Computed values

Formula	Space group	Theory	Remark	Highest zone-center phonon frequency [cm⁻¹]
BrHSSr	P63mc	DFT (r2SCAN)	without LO-TO splitting	2712